First-principles data

formula  symmetry  case  functional  remark  formation energy [eV]
Mg<sub>2</sub>Ir<sub>3</sub>Zn<sub>3</sub> intermetallic  #38  neutral iridium vacancy defect (VIr) (site 1 of 2), supercell size: 24 atoms, reference: pure elements  HSE06  doubtful: it includes the strain energy of another functional's geometry  1.0
Ca3Pt2Rh2Ge4  Immm  neutral Rh-on-Ge antisite (3-fold site), 33-atom cell, from the pure elements  PET-MAD-S 1.6 (machine-learned potential)  -  1.0
Ag<sub>2</sub>Cu<sub>3</sub>Al<sub>2</sub> intermetallic  #160  neutral aluminum vacancy defect (VAl) (next to 6 Al and 6 Cu), supercell size: 28 atoms, reference: pure elements  r2SCAN+D3(BJ)  -  1.5
Ta<sub>6</sub>VFe intermetallic  #139  neutral tantalum-on-iron antisite defect (Ta<sub>Fe</sub>), supercell size: 32 atoms, reference: pure elements  PBEsol  -  0.7
ordered Sn<sub>0.25</sub>Ge<sub>0.5625</sub>Si<sub>0.1875</sub>  #1  neutral germanium vacancy defect (VGe) (site 3 of 9), supercell size: 32 atoms, reference: pure elements  r2SCAN  doubtful  1.7
PtPdNi<sub>2</sub>Si<sub>2</sub> (platinum palladium nickel silicide)  #99  neutral silicon-on-platinum antisite defect (SiPt), supercell size: 24 atoms, reference: pure elements  LDA  doubtful: it includes the strain energy of another functional's geometry  2.4
LaPd<sub>2</sub>GaGe (lanthanum palladium gallium germanide)  #129  neutral palladium vacancy defect (VPd) (5-fold site), supercell size: 30 atoms, reference: pure elements  HSE06  doubtful: it includes the strain energy of another functional's geometry  2.2
CdZn<sub>5</sub>S<sub>6</sub> (cadmium zinc sulfide)  #146  neutral interstitial lithium atom (Li<sub>i</sub>), supercell size: 24 atoms, reference: pure elements  PBEsol  -  0.8
Mg3Y3IrZn2  P31m  neutral Zn-on-Y antisite, 27-atom cell, from the pure elements  PET-MAD-S 1.6 (machine-learned potential)  -  1.5
Mn<sub>2</sub>AuS<sub>4</sub> (manganese gold sulfide)  #227  neutral manganese-on-gold antisite defect (MnAu), supercell size: 28 atoms, reference: pure elements  r2SCAN  doubtful  -2.0
Sc6Zn5Si  Cmmm  neutral Sc-on-Zn antisite (site 2 of 3), 36-atom cell, from the pure elements  BEEF-vdW  doubtful: it includes the strain energy of another functional's geometry  1.6
Mn<sub>3</sub>Ir intermetallic  #221  neutral interstitial carbon atom (C<sub>i</sub>), 32-atom simulation cell, Mn-rich chemical potentials  mBEEF  doubtful: it includes the strain energy of another functional's geometry  0.4
KAgCdS<sub>2</sub> (potassium silver cadmium sulfide)  #13  neutral silver-on-cadmium antisite defect (AgCd), supercell size: 30 atoms, reference: pure elements  PET-OMat-S (machine-learned potential)  -  1.4
ilmenite CoMnO<sub>3</sub>  -  neutral manganese vacancy defect (VMn), supercell size: 40 atoms, reference: pure elements  PBEsol  doubtful  4.1
ZrFe intermetallic  #221  neutral iron vacancy defect (VFe), 32-atom simulation cell, Zr-rich chemical potentials  PBEsol  doubtful: the cells may be in different spin or electronic states, so their differences needn't come from the stated change  0.4
Nb8Al  Fmmm  neutral Al vacancy, 36-atom cell, Al-rich  HSE06  doubtful: it includes the strain energy of another functional's geometry  4.0
La3In3Ga  P-1  neutral In-on-Ga antisite, 28-atom cell, from the pure elements  r2SCAN  -  0.1
NbTi2C3  P-3m1  neutral C vacancy (next to 3 Nb and 3 Ti), 24-atom cell, from the pure elements  PET-OMAD-S (machine-learned potential)  -  0.9
Ca<sub>2</sub>AgGa<sub>6</sub>Sn intermetallic  #115  neutral gallium self-interstitial (Ga<sub>i</sub>), supercell size: 30 atoms, reference: pure elements  PBEsol  -  2.0
Ag₂CuSnSe₄  I4̄2m  neutral copper antisite on the silver site (Cu(Ag)), supercell size: 32 atoms, reference: pure elements  LDA  doubtful: it includes the strain energy of another functional's geometry  0.0
Zr<sub>2</sub>PtPdCu<sub>2</sub>In<sub>2</sub>  #115  neutral zirconium-on-platinum antisite defect (ZrPt), supercell size: 32 atoms, reference: pure elements  HSE06  doubtful: it includes the strain energy of another functional's geometry  4.2
FeBiO<sub>4</sub> (iron bismuth oxide)  #109  neutral oxygen vacancy defect (VO) (2-fold site), supercell size: 36 atoms, reference: pure elements  r2SCAN  doubtful: the cells may be in different spin or electronic states, so their differences needn't come from the stated change  0.5
Ta<sub>2</sub>PdC (tantalum palladium carbide)  #166  neutral tantalum vacancy defect (VTa), supercell size: 28 atoms, reference: pure elements  r2SCAN+SOC  doubtful: it includes the strain energy of another functional's geometry  3.0
Ti2Pd2Au2InAl  P-4m2  neutral In-on-Pd antisite, 32-atom cell, from the pure elements  r2SCAN  -  1.8
Cd<sub>3</sub>InAlO<sub>6</sub> (cadmium indium aluminum oxide)  #160  neutral cadmium vacancy defect (VCd) (site 1 of 3), supercell size: 33 atoms, reference: pure elements  AM05  doubtful: it includes the strain energy of another functional's geometry  5.0
Cs<sub>2</sub>MoBr<sub>6</sub> (cesium molybdenum bromide)  #225  neutral cesium vacancy defect (VCs), supercell size: 36 atoms, reference: pure elements  r2SCAN+D3(BJ)-ATM  doubtful: it includes the strain energy of another functional's geometry  4.6
Ti<sub>2</sub>RuAl<sub>3</sub> intermetallic  #194  neutral aluminum vacancy defect (VAl), supercell size: 36 atoms, reference: pure elements  HSE06  doubtful: it includes the strain energy of another functional's geometry  2.4
In<sub>4</sub>AlPAs<sub>4</sub>  #8  neutral arsenic vacancy defect (VAs) (site 4 of 4), supercell size: 30 atoms, reference: pure elements  r2SCAN  doubtful  3.1
MgY<sub>2</sub>AlN (magnesium yttrium aluminum nitride)  #123  neutral yttrium vacancy defect (VY), supercell size: 30 atoms, reference: pure elements  MACE-MPA-0 (machine-learned potential)  -  3.3
CaPbTi<sub>2</sub>O<sub>6</sub> (calcium lead titanium oxide)  #99  neutral lead-on-calcium antisite defect (PbCa), supercell size: 40 atoms, reference: pure elements  BLYP  doubtful: it includes the strain energy of another functional's geometry  4.3
Hg3Zn3SeTe5  Pm  neutral Hg-on-Zn antisite (site 2 of 3), 24-atom cell, from the pure elements  PBEsol  -  0.6
MgCdZn<sub>4</sub>S<sub>6</sub> (magnesium cadmium zinc sulfide)  #156  neutral sulfur vacancy defect (VS) (site 4 of 6), supercell size: 36 atoms, reference: pure elements  mBEEF  doubtful: it includes the strain energy of another functional's geometry  4.2